{"compound": "Ga3O4", "space_group": "P63mc, No. 186", "method": "r²SCAN", "mass per unit volume [g/cm^3]": 5.59, "signed distance to the hull of all other phases (positive above) [meV atom⁻¹]": 60, "cohesive energy [eV/atom]": 4.78}
{"compound": "Ni2PdIrO8", "space_group": "Cmm2", "method": "r²SCAN", "mass per unit volume [g/cm^3]": 7.65, "signed distance to the hull of all other phases (positive above) [meV atom⁻¹]": 38, "cohesive energy [eV/atom]": 4.39, "total DOS at the Fermi energy [per eV per atom]": 0.38}
{"compound": "TiNi15Cu14H16", "space_group": "P4", "method": "r²SCAN", "mass per unit volume [g/cm^3]": 8.32, "signed distance to the hull of all other phases (positive above) [meV atom⁻¹]": 28, "cohesive energy [eV/atom]": 3.64, "total DOS at the Fermi energy [per eV per atom]": 0.32}
{"compound": "KBa7Sb3Te3", "space_group": "R3", "method": "r²SCAN+rVV10", "mass per unit volume [g/cm^3]": 5.12, "signed distance to the hull of all other phases (positive above) [meV atom⁻¹]": 15, "cohesive energy [eV/atom]": 3.92}